tetragonal CaYMo2O8 (space group I-4) by HSE06 -> clamped-ion dielectric permittivity ε(∞) 4.27, refraction index 2.07, birefringence magnitude 0.011, reflectance in the transparent region below the gap 0.121, electronic polarizability α_e 18.9 Å³ per formula unit
cubic Li3Ag2Ge3 (space group Pn-3m), conduction-band electrons by r2SCAN + spin-orbit coupling (remark: The undoped crystal's own electrons and holes change the coefficient by 10 μV/K or more up to 10²¹ per cm³ at 300 K, up to 10²¹ at 600 K and up to 10²¹ at 900 K, and the second set's often at heavier doping and lower temperature too. Those values hang on the overlap, and on giving electrons and holes the same relaxation time. r2SCAN can close a real gap. HSE06 gives these bands no gap) -> thermopower at 600 K for a doping level of 1e+18 cm⁻³ -19 uV/K, thermopower at 600 K for a doping level of 1e+19 cm⁻³ -19 uV/K, thermopower at 600 K for a doping level of 1e+20 cm⁻³ -21 uV/K, thermopower at 600 K for a doping level of 1e+21 cm⁻³ -28 uV/K